## amorphous Al2O3 with 7.2 OH/nm², reaction FC6H4NH2 → C6H5FN* + H* (by N-H scission), 1.11 nm² cell
r2SCAN+rVV10 results
remark: not checked against measurements; one patch of a glass that a learned potential made; the slab has a lower form
reaction energy from the separated reactants to the adsorbed products: -0.45 eV

## amorphous SiO2 with 4.1 OH/nm², reaction Hhfac → hfac* + H* (by O-H scission, opening one of the surface's Si-O bonds; Hhfac = hexafluoroacetylacetone (enol)), 1.45 nm² cell
rev-vdW-DF2//r2SCAN+rVV10 results
remark: not checked against measurements; one patch of a glass that a learned potential made; the slab has a lower form
reaction energy from the separated reactants to the adsorbed products: -0.02 eV

## Si28B6P4O75 model of BPSG with three B and two P for every 14 Si, reaction Si-O + NH3 → Si-NH2 + H-O of one molecule with one Si-O bond, at one 1.64 Å bond picked as typical, with the attacked Si bonded to 4 O, and the leaving O to 2 Si at an angle of 128° to the bond
PBE0-D3(BJ) on r2SCAN+rVV10 geometries results
remark: the same calculation in r2SCAN+rVV10 missed its lab check on reaction energies; the glass is a bond-switching model
ΔrE relative to the infinitely separated molecule and glass, negative if exoergic: 0.75 eV

## Ru (0001), bare, reaction [C5H6O2]H* + Ru(dmpd)2 → [C5H6O2]Ru(dmpd)* + Hdmpd (Ru(dmpd)2 = bis(2,4-dimethylpentadienyl)ruthenium) at a full inhibitor layer of acetylacetone (enol) (bound by Hacac → C5H7O2* + ½ H2; 2.5 per nm²), less one molecule per cell,, 1.57 nm² cell
rev-vdW-DF2//r2SCAN+rVV10 results
remark: not checked against measurements
reaction energy from the separated reactants to the adsorbed products: 0.21 eV
reaction energy between isolated reactants and isolated products: 0.11 eV

## P2O5-SiO2 glass with an atomic ratio Si:P of 8:1 (model composition Si32P4O74), reaction Si-O + HCl → Si-Cl + H-O of one molecule with one Si-O bond, mean over 3 typical bonds
r2SCAN+rVV10 results
remark: this method missed its lab check on reaction energies; the glass is a bond-switching model
ΔrE relative to the infinitely separated molecule and glass, negative if exoergic: 0.70 eV

## elementary step CH3C(CH3)N* + * → CH3C(CH2)N* + H* on Mo(110)
rev-vdW-DF2 results
remark: not checked against measurements
reaction energy relative to isolated adsorbed species, without coadsorbate interactions: -0.66 eV

## slab of Si(111) whose top-layer atoms are each capped with one H, etch step (*Si)GeH(OH)2 → *Si(OH) + GeH(OH)(g) (GeH(OH) leaving), 1.15 nm² cell
RPBE//r2SCAN+rVV10 results
remark: r2SCAN+rVV10 missed its lab check on desorption
reaction energy to separated products: 0.50 eV

## Pt(111) with 0.9 F/nm² on the terrace, etch step *PtF2 + *F → PtF3(g) (the Pt is an adatom, and takes F from the terrace), 1.07 nm² cell
r2SCAN+rVV10 results
remark: not checked against measurements; its electronic state is in doubt; the open-shell product is less sure
reaction energy to the separated products: 3.57 eV
desorption energy of the product molecule: 3.87 eV

## CoI(ads) → Co(ads) + I(ads) on mixed Al/Co-terminated CoAl(110)
optB88-vdW//rev-vdW-DF2 results
remark: this method puts whole depositions too far uphill; the program warned about an electronic state
reaction energy relative to isolated adsorbed species, without coadsorbate interactions: -0.25 eV

## MoF5* → MoF4* + F* on the Si-terminated tetragonal MoSi2(112) surface
r2SCAN+rVV10//rev-vdW-DF2 results
remark: this method puts whole depositions too far uphill
reaction energy relative to isolated adsorbed species, without coadsorbate interactions: -0.97 eV

## elementary step CH3N(C)CH2CNCH2* + * → CH3N(C)CH2CNCH* + H* on Co(0001)
r2SCAN+rVV10//rev-vdW-DF2 results
remark: not checked against measurements; its magnetic state may differ from rev-vdW-DF2's
reaction energy relative to isolated adsorbed species, without coadsorbate interactions: -0.16 eV

## the reaction Mo(NH2)Cl* → Mo(HCl)(NH)* on Mo/N-terminated β-Mo2N(001)
optB88-vdW//rev-vdW-DF2 results
remark: this method puts whole depositions too far uphill; the program warned about an electronic state
reaction energy relative to isolated adsorbed species, without coadsorbate interactions: 2.67 eV

## the reaction Ta(N(CH3)2)2(NH3)* → Ta(N(CH3)2)2* + NH3* on N-terminated ε-TaN(10-11)
RPBE//rev-vdW-DF2 results
remark: this method puts whole depositions too far uphill
reaction energy relative to isolated adsorbed species, without coadsorbate interactions: -0.95 eV

## reaction C2* → 2 C* on Ni/Si-terminated NiSi(010) (axes b < a < c)
r2SCAN+rVV10//rev-vdW-DF2 results
remark: not checked against measurements; the surface itself rearranges
reaction energy relative to isolated adsorbed species, without coadsorbate interactions: -0.14 eV

## cleavage of hydrogen from surface-bound CH2N, with HCN and H both staying adsorbed, on TaSi2(10-12) terminated by silicon
RPBE//rev-vdW-DF2 results
remark: not checked against measurements; the surface itself rearranges
reaction energy relative to isolated adsorbed species, without coadsorbate interactions: 0.32 eV

## surface reaction RhO(chd)(ads) → RhO(ads) + chd(ads) on Rh(211), chd: 1,3-cyclohexadiene
r2SCAN+rVV10//rev-vdW-DF2 results
remark: this method puts whole depositions too far uphill; the slab's lower magnetic state isn't used
reaction energy relative to isolated adsorbed species, without coadsorbate interactions: -0.64 eV

## clean TiN(100) surface, reaction MoO2Br2 → MoO2Br* + Br* at a full inhibitor layer of bis(dimethylamino)dimethylsilane (bound by SiMe2(NMe2)2 → SiC4H12N* + C2H6N*; 1.1 per nm²), 1.78 nm² cell
optB88-vdW//r2SCAN+rVV10 results
remark: not checked against measurements
reaction energy from the separated reactants to the adsorbed products: -3.82 eV

## reaction iPr-dad* → CH3CH(CH2)NCHCHNCH(CH3)CH3* + H* on Ni-terminated δ-Ni2Si(100) (axes b < a < c), iPr-dad: 1,4-diisopropyl-1,4-diazabutadiene
RPBE//rev-vdW-DF2 results
remark: not checked against measurements
reaction energy relative to isolated adsorbed species, without coadsorbate interactions: 0.62 eV

## the reaction TiHCl3* + H* → TiCl3* + H2* on Al-terminated Al3Ti(110)
r2SCAN+rVV10//rev-vdW-DF2 results
remark: this method puts whole depositions too far uphill; may include the slab's own magnetism
reaction energy relative to isolated adsorbed species, without coadsorbate interactions: 0.62 eV

## (001)-(2×1) surface of Si0.5Ge0.5 strained to silicon (−2.0%), hydrogen-terminated away from the reaction site, reaction Cl* + H* → HCl(g) (recombinative desorption) at the two atoms of one dimer (Si-Cl and Si-H), 2.36 nm² cell
HSE06-D3(BJ)//r2SCAN+rVV10 with a ωB97M-V cluster correction results
remark: not checked against measurements; one random arrangement of the alloy
reaction energy to the separated products: 3.08 eV
ΔE_rxn (adsorbed products, before desorption): 2.90 eV
desorption energy E_des (gaseous product): 0.18 eV

## elementary step CHCHO* + * → CHCO* + H* on W(110)
rev-vdW-DF2 results
remark: not checked against measurements
reaction energy relative to isolated adsorbed species, without coadsorbate interactions: -0.58 eV

## SiClCH3* dissociation into CH3* and SiCl* on the Co/Si-terminated CoSi(100) surface
RPBE//rev-vdW-DF2 results
remark: not checked against measurements
reaction energy relative to isolated adsorbed species, without coadsorbate interactions: 0.41 eV

## hydrogenated amorphous silicon carbonitride (a-SiCN:H, 39 at.% H, Si36N22C28H54 cell), reaction Si-C + HCl → Si-Cl + H-C of one molecule with one Si-C bond, at one 1.89 Å bond picked for a low transition state and for a low product, with the attacked Si bonded to 1 H, 1 N and 2 C, and the leaving C to 1 H and 3 Si at angles of 90°, 110° and 146° to the bond
r2SCAN+rVV10 results
remark: this method missed its lab check on reaction energies; the glass is a bond-switching model
ΔrE relative to the infinitely separated molecule and glass, negative if exoergic: -2.14 eV

## cleavage of hydrogen from surface-bound CH3NH, with CH2NH and H both staying adsorbed, on Mo3Si(110) terminated by silicon
rev-vdW-DF2 results
remark: not checked against measurements
reaction energy relative to isolated adsorbed species, without coadsorbate interactions: 0.64 eV

## clean C54-TiSi2(001), reaction Ru(acac)2(CO)2 → C12H13O6Ru* + H* (by C-H scission; Ru(acac)2(CO)2 = bis(acetylacetonato)dicarbonylruthenium), 1.57 nm² cell
RPBE//r2SCAN+rVV10 results
remark: not checked against measurements; the slab has a lower form
reaction energy from the separated reactants to the adsorbed products: 0.53 eV

## the reaction AlH2Cl* → AlHCl* + H* on Al-terminated RuAl(100)
RPBE//rev-vdW-DF2 results
remark: this method puts whole depositions too far uphill
reaction energy relative to isolated adsorbed species, without coadsorbate interactions: 0.54 eV

## otherwise clean 2×1-reconstructed Ge(001) with the first atom's dimer partner replaced by one Sb atom, reaction Cl* + H* → HCl(g) (recombinative desorption) at neighbouring atoms of two dimers in one row (Ge-Cl and Ge-H), 2.56 nm² cell
rev-vdW-DF2//r2SCAN+rVV10 results
remark: not checked against measurements
reaction energy to the separated products: 1.68 eV

## Al(N(CH3)2)3Cl* → Al(N(CH3)2)3* + Cl* on the Al-terminated γ-TiAl(110) surface
r2SCAN+rVV10//rev-vdW-DF2 results
remark: this method puts whole depositions too far uphill; the slab's lower magnetic state isn't used
reaction energy relative to isolated adsorbed species, without coadsorbate interactions: 0.15 eV

## conversion of Mo(CH3C(CH2)(CH3)N) to Mo plus CH3C(CH2)(CH3)N (all adsorbed) on a Mo5Si3(110) slab terminated by Si atoms
RPBE//rev-vdW-DF2 results
remark: this method puts whole depositions too far uphill
reaction energy relative to isolated adsorbed species, without coadsorbate interactions: 0.44 eV

## amorphous Si:H at 10 at.% H concentration (cell composition H12Si108), reaction Si-H + H2O → Si-OH + H2 of one molecule with one Si-H bond, at one 1.5 Å bond picked as typical, with the attacked Si bonded to 2 H and 2 Si, and the leaving H to 1 Si
PBE0-D3(BJ) on r2SCAN+rVV10 geometries results
remark: the same calculation in r2SCAN+rVV10 missed its lab check on reaction energies; a learned potential made the glass; some cells of the glass have a lower form
ΔE_rxn (vs. free molecule + empty glass, by-product removed to the gas phase, negative = favourable): -0.52 eV

## NO* → N* + O* dissociation on Si-terminated RhSi(011) (MnP type, axes b < a < c)
optB88-vdW//rev-vdW-DF2 results
remark: not checked against measurements
reaction energy relative to isolated adsorbed species, without coadsorbate interactions: -1.19 eV

## reaction AlCpCl* → Al(Cp)* + Cl* on Al/Ir-terminated IrAl(110)
r2SCAN+rVV10//rev-vdW-DF2 results
remark: this method puts whole depositions too far uphill
reaction energy relative to isolated adsorbed species, without coadsorbate interactions: 0.93 eV